Computed values

Within r2SCAN+SOC, rhombohedral ordered In0.2Ga0.8P (space group #160) is found to have a calculated band gap of 1.49 eV.